Simulation summary

two-layer NbSe2Cl2 by r2SCAN+rVV10 -> normal stiffness 44.1 GPa/nm, shear stiffness 12.7 GPa/nm, interlayer gap d_gap (nucleus to nucleus) 2.22 Å
Im-3m niobium(110) on an I4/mcm thallium monoselenide (110) substrate by r2SCAN+rVV10 (remark: this method failed a lab check: work of separation) -> work of separation per unit area 1.84 J/m^2
P42/mnm ruthenium dioxide (110) on a P213 rhodium silicide (110) substrate by r2SCAN+rVV10 -> work of separation per unit area 2.36 J/m^2, shortest film–substrate distance 1.70 Å, Φ(RuO2) − Φ(RhSi) 0.367 eV
P63/mmc InGaO3(0001) on I-42d CuInSe2(101) by r2SCAN+rVV10 -> work of separation per unit area 0.658 J/m^2, shortest film–substrate distance 2.09 Å, interface dipole potential step ΔV -0.243 eV
Fd-3m Ge(110) on Fdd2 Sr3As4(010) by r2SCAN+rVV10 with HSE06 band edges -> valence band offset (Ge relative to Sr3As4) 0.448 eV, conduction band offset (Ge relative to Sr3As4) -0.0115 eV
film of Fm-3m barium selenide (100) on I-4 CZTS(100) by r2SCAN+rVV10 with HSE06 band edges -> valence band offset (BaSe relative to Cu2ZnSnS4) -1.02 eV, conduction band offset (BaSe relative to Cu2ZnSnS4) 0.319 eV
sodium chloride (001) (rock salt type)–indium(101) interface by r2SCAN+rVV10 with HSE06 band edges -> n-SBH 2.73 eV
CsSO2F [P21/m] by r2SCAN+rVV10 -> adhesion energy per unit area on Ag(001) calculated with r2SCAN+rVV10 0.34 J/m^2, Ag(001) interface energy σ_int from r2SCAN+rVV10 1.09 J/m^2, wetting ratio with the silver (001) surface calculated using r2SCAN with the rVV10 van der Waals correction 0.13
Cmcm CaAg(111) on a R3m IGZO(11-20) substrate by r2SCAN+rVV10 (remark: this method failed a lab check: work of separation) -> work of separation per unit area 2.51 J/m^2
P21/m PbTi3O7(001) on a Fd-3m silver molybdate (111) substrate by r2SCAN+rVV10 -> work of separation per unit area 1.17 J/m^2, shortest film–substrate distance 1.87 Å, interface dipole potential step ΔV 0.0595 eV
Ia-3 scandium oxide (110) on a Pmc21 ScAlN2(010) [wurtzite (10-10)] substrate, lattice match 2 by r2SCAN+rVV10 -> work of separation per unit area 2.73 J/m^2, shortest film–substrate distance 2.06 Å, interface dipole potential step ΔV 0.0969 eV
P63/mmc tungsten disulfide (0001) on a Fm-3m calcium fluoride (111) substrate by r2SCAN+rVV10 -> work of separation per unit area 0.243 J/m^2, shortest film–substrate distance 3.05 Å, interface dipole potential step ΔV 0.137 eV
P63/mmc Pt2B(0001) on a Cmce BaSiN2(010) substrate by r2SCAN+rVV10 with HSE06 band edges (remark: this method failed a lab check: a barrier's change between two metals on one substrate) -> n-SBH 3.72 eV, p-SBH 0.415 eV
I4/mcm rubidium azide (100) on an I-42d copper gallium sulfide (101) substrate by r2SCAN+rVV10 -> work of separation per unit area 0.496 J/m^2, shortest film–substrate distance 2.04 Å, interface dipole potential step ΔV -1.83 eV
Fm-3m Al(110) on R-3m CaGa2As2(11-20) by r2SCAN+rVV10 with HSE06 band edges (remark: this method failed a lab check: a barrier's change between two metals on one substrate) -> n-SBH 0.759 eV, p-SBH -0.356 eV
P-3m1 BaMg2As2(0001) on P-3m1 CaCd2P2(0001) by r2SCAN+rVV10 with HSE06 band edges -> valence band offset (BaMg2As2 relative to CaCd2P2) -0.113 eV, conduction band offset (BaMg2As2 relative to CaCd2P2) -0.158 eV
P-6m2 molybdenum phosphide (10-11) on a P6/mmm tantalum diboride (10-11) substrate by r2SCAN+rVV10 -> work of separation per unit area 3.67 J/m^2, shortest film–substrate distance 2.32 Å, Φ(MoP) − Φ(TaB2) 0.126 eV
Ta3Si/a-ZrO2 gate stack by r2SCAN (remark: a learned potential made the glass; this method failed a lab check: effective work function on HfO₂) -> effective work function (EWF) 4.03 eV
Ge/Si0.15625Ge0.71875Sn0.125 on Si0.03Ge0.97(001) by HSE06 + spin-orbit coupling -> valence band offset (Ge relative to Si0.15625Ge0.71875Sn0.125) -0.112 eV, computed energy gap of Ge 0.715 eV
film of Pa-3 magnesium ditelluride (110) on F-43m zinc selenide (110) by r2SCAN+rVV10 with HSE06 band edges -> valence band offset (MgTe2 relative to ZnSe) 0.533 eV, conduction band offset (MgTe2 relative to ZnSe) -0.0667 eV
Fm-3m LaMg3(100) on a Cmcm tin selenide (010) substrate by r2SCAN+rVV10 with HSE06 band edges (remark: this method failed a lab check: a barrier's change between two metals on one substrate) -> n-SBH -0.156 eV, p-SBH 0.645 eV
P63/mmc Mg(0001) on P-3m1 Sb2Te(0001) by r2SCAN+rVV10 -> work of separation per unit area 0.609 J/m^2, shortest film–substrate distance 2.86 Å, Φ(Mg) − Φ(Sb2Te) -0.477 eV
germanium/In0.0625Al0.9375As0.75P0.125Sb0.125 heterostructure, pseudomorphic on GaAs(110) by HSE06 + spin-orbit coupling -> valence band offset (Ge relative to In0.0625Al0.9375As0.75P0.125Sb0.125) 0.903 eV, computed energy gap of Ge 0.711 eV, computed energy gap of In0.0625Al0.9375As0.75P0.125Sb0.125 1.55 eV
Fm-3m silver(100) on a Fm-3m lead selenide (100) substrate by r2SCAN+rVV10 with HSE06 band edges (remark: this method failed a lab check: a barrier's change between two metals on one substrate) -> p-SBH 0.504 eV